1. a-InGaZnO₄ at a low density of 5.53 g/cm³, 9 non-hydroxyl O atoms (those within 4 Å of the defect) at interstitial H (charge +1; as a hydroxyl; nearest metals Zn at 2.3 Å, Ga at 2.4 Å, Zn at 2.8 Å, Zn at 2.9 Å and Zn at 3.1 Å): r2SCAN meta-GGA (remark: not checked against measurements; a learned potential made the glass; without the cell's charged background, about 0.2 eV higher per unit of positive charge) average O 1s XPS binding-energy shift (initial-state approximation, referenced to the same atoms without the defect) 0.15 eV